DFT results

r2SCAN+rVV10 gives trisilylamine adsorbed on fluorinated bixbyite Y2O3(111), with 3.1 bridging F per nm² (molecular adsorbate, areal density 0.52 nm⁻²) a shortest bond from adsorbate N to surface Y of 2.67 Å, a shortest bond from adsorbate H to surface Y of 2.31 Å, a shortest bond from adsorbate Si to surface O of 1.69 Å, a largest change in Si-H bond length on adsorption of 0.150 Å and a largest change in Si-N bond length on adsorption of 0.063 Å.